crystal & theory & remark & result \\
\hline
Ta3Ca/a-HfO2 interface & r²SCAN & a learned potential made the glass; this method failed a lab check: effective work function on HfO₂ & WF_eff 3.357 eV \\
crystalline TiAlN2/a-HfSiO4 interface, interfacial oxygen 2 nm⁻² & r²SCAN & a learned potential made the glass & work function of the separated electrode 4.373 eV; unrelaxed Wad 2.904 J m⁻² \\
VP (10-10) (P63/mmc) deposited on RbF (100) (Fm-3m) & r²SCAN+rVV10 & - & shortest interatomic distance across the interface 3.54 Å; dipole-induced potential shift at the interface 0.36 eV \\
stack of two CuTeBr monolayers & r²SCAN+rVV10 & this method failed a lab check: normal stiffness & out-of-plane interlayer force constant per unit area 67.3 GPa/nm \\